NbLuSr₂O₆ in Amm2 / LDA (remark: doubtful) / hole effective mass m_h* harmonically averaged over directions: 0.778 m0
ordered In₀.₅Al₀.₅Te in R3̄m, [112̄0] axis strained by +2.4%, remaining dimensions unchanged / PBEsol / electronic density of states near the Fermi level (within about 0.2 eV): 0.237 states/eV per atom / average Fermi velocity: 6.793 10⁵ m/s / E_strain: 3.700 meV/atom / uniaxial stress (tension positive): 1.712 GPa
ZnAu₂O₄ in I4₁/amd / MACE-MPA-0 (machine-learned potential) / elastic stiffness constant C44: 13.43 GPa / ν (Hill average): 0.327 / v_L (polycrystal): 3.331 km/s / transverse elastic wave velocity in the polycrystal: 1.689 km/s / Debye temperature derived from elastic moduli: 229.9 K
NdSH in P4/nmm / PBE / V/N: 17 Å3/atom